Calculated properties

r2SCAN+rVV10 predicts that Pb7GeTe8 (Fm-3m) has a density of 7.95 g/cm³, an energy above competing phases of 25 meV/atom and a cohesive energy of 3.28 eV/atom.